Compound  Space group  Case  Theory  Remark  Result
aluminum arsenide  F4̄3m  uniaxial strain ⊥ (100), zero transverse strain  DFT (r2SCAN)  not checked against measurements  σ_ideal (uniaxial strain, first true-stress peak) 24.8 GPa; ε_eng at peak tensile stress 36 %; ratio of theoretical strength to longitudinal modulus 0.212
boron arsenide  F4̄3m  uniaxial strain ⊥ (100), zero transverse strain  HSE06 on r2SCAN geometries  not checked against measurements  theoretical strength in uniaxial strain estimated at the r2SCAN peak-stress strain 55.4 GPa